First-principles data

Crystal & Space group & Case & measured & Theory & Result \\
\hline
Bi$_{2}$Sb$_{2}$SeS$_{3}$Te$_{2}$ & - & two-dimensional crystal & - & HSE06@PBE & electron affinity χ 4.54 eV \\
Ge$_{7}$Si$_{3}$ & No. 8 & substitutional B impurity at the Si site (B$_\text{Si}$) (site 3 of 3), 1 in 9 & - & PBEsol & computed largest energy gap near the Fermi level 0.312 eV; computed gap between the highest occupied and lowest unoccupied levels 0.000 eV \\
corundum-type In$_{2}$O$_{3}$(10-11) slab & No. 167 & 4.6 Å film & bulk In2O3 (corundum type, R-3c): band gap = 3.0 eV (approximate) & HSE06@PBE & computed bandgap energy 2.37 eV \\
Cd$_{4}$SSe$_{3}$ & No. 8 & neutral Se-on-S antisite (Se$_\text{S}$), 32-atom cell & - & r²SCAN & computed largest energy gap near the Fermi level 1.234 eV; computed gap between the highest occupied and lowest unoccupied levels 1.234 eV \\